CoNi in P-3m1, (10-11) surface, 8.2 Å film by DFT (r2SCAN) → magnetization M 1.33 μ_B/atom
trigonal barium cobalt fluoride (BaCo2F6) in No. 162, (11-20) facet, 8.0 Å film by hybrid DFT (HSE06) → magnetization M 0.67 μ_B/atom
tetragonal ScHfRuCo intermetallic in No. 99, (110) facet, 4.5 Å film by DFT (r2SCAN) → magnetization M 0.30 μ_B/atom
Co2PdPtNi5 in Cm by rMS-RPBEl → magnetization M 0.90 μ_B/atom